Calculated properties

crystal	symmetry	system	functional	mean shielding of ⁷¹Ga [ppm]	spread of ⁷¹Ga's shielding between its sites [ppm]
spinel ZnGa2O4	Fd-3m	element: Ga	r²SCAN-L	1667	0